According to a photodiode's simulation (drift-diffusion from r²SCAN+rVV10 and HSE06, with an input set by hand), monoclinic P4 Pd3 S2 (#14) (wavelength: 630, thickness: 500, diameter: 5, bias: 0, gap: HSE06, bands: semilocal, shift: 0.17) (remark: with an input set by hand) has a QE at 630 nm of 38 %.